Simulation summary

| compound | case | method | result |
|---|---|---|---|
| HfSeTe | Nb substituting for Hf in a sheet, 25% Nb | PBEsol | separation of the outermost nuclei along the surface normal 3.446 angstrom; ⟨d⟩ from the doped site to its 6 NNs 2.709 angstrom; relative variation of the area per atom -4.629 % |
| TiH2 | (101) film, about 8 Å thick, with Cl for the outermost H | PBE | separation of the outermost nuclei along the surface normal 8.559 angstrom; first-neighbor distance from a substitutional site to the film's host atoms 2.424 angstrom |
| InSbTe₃ | neutral Sb monovacancy (V_Sb) in a sheet, 20-atom supercell | PBEsol | separation of the outermost nuclei along the surface normal 7.612 angstrom; avg. 1NN radial relaxation around the defect (+ outward, − inward) -0.302 angstrom; maximum host-atom displacement 1.136 angstrom |
| ordered HfS₀.₅SeTe₀.₅ | Nb replacing Hf (Nb_Hf) (next to 2 S, 2 Se and 2 Te) in a sheet, 25% Nb-doped | r2SCAN | separation of the outermost nuclei along the surface normal 3.424 angstrom; ⟨d⟩ from the doped site to its 6 NNs 2.656 angstrom; relative variation of the area per atom -3.650 % |